## SnAgTlFCl5 (Imm2)
r²SCAN results
mean electron mass: 0.61 m_e

## ZrHf2S3Se3 (R3)
rev-vdW-DF2 results
mean electron mass: 0.53 m_e

## La2GeI2 (P-3m1), sheet, 2 layers
rVV10 results
mean electron mass: 0.25 m_e

## Cs6KNaS4 (I-42m)
r²SCAN+D4 results
mean electron mass: 0.37 m_e